Computed values

With a mean-field microkinetic model on optB88-vdW//rev-vdW-DF2 (worse than guessing on published processes), we obtain for the MoCl₄/Al(CH₃)₃ thermal ALD process for Mo on Mo(321) (doses: 10 Pa for 2 s then 100 Pa for 10 s, with 5 s purges) (remark: this model missed its lab check; every site acts as a step edge in the model; saturation is unsure, as dense layers rebuild the surface; no growth of Mo, with solid C favoured; that may be false, as this functional puts deposition too far uphill; not yet steady) a net growth per cycle (GPC) of Mo at 400 °C of 0.011 atoms/nm².